Simulation summary

TeSe2 (space group C2/m), -3% biaxial strain in the (100) plane | rev-vdW-DF2 | volume 30.7 Å³/atom
AuPAs (space group P3m1) | SevenNet-l3i5 (machine-learned potential) | volume 18.8 Å³/atom
PbN3Cl (space group P21/m) | r2SCAN | volume 17.2 Å³/atom
Sr2STe (space group P4/mmm) | r2SCAN | volume 33.0 Å³/atom
Hg6STe5 (space group C222) | PBEsol | volume 32.8 Å³/atom
magnesium indium nitride (Mg6In2N) (space group Fm-3m) | PBEsol | volume 19.1 Å³/atom
ZrAuCu4 (space group P6/mmm) | PBEsol | volume 14.2 Å³/atom
Sc10CuAu intermetallic (space group I4/mmm) | PET-OMat-S (machine-learned potential) | volume 22.8 Å³/atom